Simulation summary

1. Ag<sub>2</sub>ZnSiSe<sub>2</sub>Te<sub>2</sub> in C2: PBEsol+D3(BJ) computed E<sub>g</sub>^dir 0.235 eV
2. Zr<sub>2</sub>PbP in P6<sub>3</sub>/mmc, -1.5% biaxial strain parallel to (10-10): PET-MAD-S 1.6 (machine-learned potential) V/N 21.8 Å3/atom
3. Ba2IrAl in R3m: HSE06 density of electronic states g(E) within roughly 0.2 eV on either side of the Fermi level 0.824 states/eV per atom, Fermi velocity averaged over the Fermi surface 2.941 10⁵ m/s
4. Ag2P2O7 in C2/m: r2SCAN V/N 12.6 Å3/atom
5. Nb<sub>3</sub>CrN<sub>3</sub> in Immm: SevenNet-l3i5 (machine-learned potential) Hill shear modulus 101.0 GPa, Young's modulus E in the Hill approximation 267.6 GPa, Poisson's ratio (Voigt–Reuss–Hill average) 0.324, aggregate compressional wave velocity V<sub>P</sub> 7.081 km/s, polycrystalline shear wave velocity 3.611 km/s, Debye characteristic temperature from elastic data 535.0 K
6. ordered Mg<sub>0.4</sub>Cd<sub>0.4</sub>Zn<sub>0.2</sub>S in P1, ordered, space group P1, 55% unlike pairs: HSE06 computed band gap E<sub>g</sub> 3.11 eV
7. Hf<sub>4</sub>CB in I4<sub>1</sub>md, in the Hf<sub>4</sub>CN lattice: LDA density of electronic states g(E) within roughly 0.4 eV on either side of the Fermi level 0.746 states/eV per atom
8. NaLi<sub>2</sub>AcSb<sub>2</sub> in P-3m1: PBEsol minimum optical phonon frequency ω<sub>min</sub> at the Γ point (imaginary modes negative) 78.33 cm⁻¹
9. Co<sub>3</sub>PtPd<sub>3</sub>Al in C2/c: PBEsol computed band gap E<sub>g</sub> 0.00 eV
10. CuMnGaS<sub>3</sub> in P1, moments aligned in the same direction: r2SCAN magnetic moment 0.83 Bohr magnetons per atom
11. MoSiO2 in P3m1: LDA V/N 11.0 Å3/atom
12. ordered WSe<sub>1.25</sub>S<sub>0.75</sub> in Cm, uniaxially strained by +0.75% along [010]: r²SCAN+D3(BJ) V/N 19.7 Å3/atom